Simulation summary

Compound	Space group	System	Functional	Remark	Isotropic ¹¹⁹Sn hyperfine coupling constant A_iso [MHz]	Axial component b of the tin-119 hyperfine tensor (A∥ = A_iso + 2b) [MHz]
rutile SnO2	P42/mnm	Mg on Sn's site, charge +1, spin 3/2, about Cs symmetry, nucleus: Sn with 6 O at 2.02 to 2.20 Å, 2.2 Å from the atom with the most spin, mean of 2 alike	r2SCAN on HSE06 geometries	a lower, rearranged state exists; the ground state is unsure; the isotropic part lacks core polarization	49.2	1.85